Computed values

regular Hf-O bond near the interface of HfO$_{2}$ on Ge(001), 1.8 Å into the amorphous HfO2 from interface 1, the upper (001) face of Ge against HfO2, total charge 0, reaction: among the atoms of Hf-O + H2O, a step that breaks Ge-Ge, O-Hf, O-Hf, Hf-O and O-H and forms Ge-O, Hf-O, Hf-O and O-H / DFT-HSE06 (remark: one path at one site in one model; a more direct path may be much lower; an end point may not be fully relaxed; the path dips below its start; not checked against measurements) / activation barrier in the forward direction 1.51 eV
As dangling bond (backed by one Al, one Ga and one In) near the interface of Al$_{2}$O$_{3}$ on As-terminated In$_{0.5}$Ga$_{0.5}$As(001), 1.0 Å into the In0.5Ga0.5As from interface 2, the lower As-terminated (001) face of In0.5Ga0.5As against Al2O3, total charge 0, reaction: As-H + HCl → As-Cl + H2 / RPBE (remark: one path at one site in one model; an end point may not be fully relaxed; the climb out of an intermediate well exceeds this barrier; more than one step, with one saddle converged; not checked against measurements) / activation barrier in the forward direction 0.19 eV